Compound & System & Theory & Remark & Magnitude of the vacuum-level difference across it [V] & Thickness measured from the bottom atomic plane to the top atomic plane [Å] \\
\hline
an SnS-type monolayer of Ge2STe (Ge and S above, Ge and Te below) & lowest form kept from a search in a 2×2 cell, on the polar form's lattice, space group Cmm2 & r2SCAN+rVV10 & not checked against measurements; only roughly relaxed, and may have returned to the polar or another known form & 0.01 & 2.67 \\